r2SCAN+D3(BJ) gives Ti3Se5Te (P3m1, no. 156) a volume of 23 Å^3/atom.